SCAN gives Al2NAs (P3m1) a N(E) within ~0.4 eV of E_F of 0.077 states/eV per atom.

DFT-PBEsol gives Cu3 Pd1 Sr4 (Pm) a density ρ of 4.442 g cm⁻³, a mean distance to the closest neighbouring atom of 2.785 Å, a unit cell dimension a of 7.450 Å, a cell parameter along the b axis of 4.293 Å, a unit-cell edge length c of 7.964 Å and an interaxial angle β in the conventional cell of 108.1 degrees.

DFT-HSE06 predicts that a neutral missing Ga atom (v_Ga) (site 1 of 3) in Ba2 Ga4 Pd3 Sn1 (C222) (30-atom supercell, referenced to the pure elements) (remark: doubtful: it includes the strain energy of another functional's geometry) has a formation enthalpy of 1.21 eV.

DFT-HSE06 predicts that Ru incorporated on the vanadium sublattice (Ru_V) in aluminium vanadate (F-43m) (1 out of 4) has a substitutional energy of 7.63 eV.